Compound; System; Theory; Remark; Result
clean rutile GeO2(110) slab; ordered monolayer of the carboxylic acid C13H26O2 (R-COOH → RCOO* + H*, R = dodecyl, H* on a surface anion), 3.74 molecules per nm², 2 per cell; rev-vdW-DF2; "not checked against measurements; sensitive to the slab's thickness"; "average reaction energy per adsorbate (uncoated surface and gas as reference, negative = favourable) -2.87 eV; grafting energy per unit area from the vapour onto the ungrafted surface (negative = favourable) -10.7 eV/nm²"
zincblende BN; N_B, charge +1, spin 1/2, about C3v symmetry, nucleus: B with 4 N at 1.55 to 1.57 Å, 2.8 Å from the atom with the most spin, mean of 3 alike; DD-PBE0 on HSE06 geometries; -; "a_iso(¹¹B) 0.15 MHz; b(¹¹B) (A∥ = a + 2b) 0.81 MHz; e²qQ/h for ¹¹B -0.09 MHz; net spin within the atom's Voronoi cell 0.000 electrons"